| compound | space group | functional | remark | energy of mixing from NiZnS4 and CuZnS4 in the P21/c structure [meV/atom] |
|---|---|---|---|---|
| CuNiZn2S8 | P-1, no. 2 | revTPSS | doubtful: it includes the strain energy of another functional's geometry | -3.419 |